First-principles data

Compound  Symmetry  System  Functional  Remark  Result
Mg₃ZnSe₄  Amm2  (010) biaxial strain, ε∥ = +2%, ε⊥ = 0  r2SCAN meta-GGA  -  lowest optical phonon at the zone centre (negative if imaginary) 33.28 cm⁻¹; mean electronic relative permittivity 4.514; long-wavelength refractive index (mean over directions) 2.125
BeZn₂CdSe₄  P4̄2m  -  r²SCAN+D4  -  mean electron effective mass 0.16 electron masses
MgHfGeO5  Cmc21  -  MACE-MPA-0 (machine-learned potential)  -  bulk modulus 127 GPa
FrCsPtH2  Cmcm  -  DFT (PBEsol)  -  mean electron effective mass 0.34 electron masses
Ti₄GaSn  P6̄m2  biaxial ε∥ = -3%, (112̄0) plane  r²SCAN+SOC  -  volume 16.4 Å³ per atom
YNiB₂  Amm2  pressurized to 2 GPa  r2SCAN meta-GGA  -  volume 13.4 Å³ per atom
V2S5  P21/m  +0.5% biaxial strain in the (001) plane  DFT-LDA  -  energy relative to the unstrained cell 0.381 meV/atom; mean in-plane stress, positive in tension 0.655 GPa
AuBiW₂O₈  P1̄  -  DFT (PBEsol)  -  elastic Debye temperature 292.1 K
NbNiPt  C2/c  -  optB88-vdW  doubtful: it includes the strain energy of another functional's geometry  energy of mixing from NbPt2 and NbNi2 in the Immm structure -10.34 meV/atom
Ba3OTe2  P-3m1  -  r2SCAN meta-GGA  -  mean electron effective mass 0.42 electron masses
BiAuF₆  Fm3̄m  -  r²SCAN+rVV10  -  volume 20.1 Å³ per atom
Ba4O3  P-43m  +3.6% biaxial strain in the (111) plane, other dimensions held  r2SCAN meta-GGA  -  lowest optical phonon at the zone centre (negative if imaginary) 77.66 cm⁻¹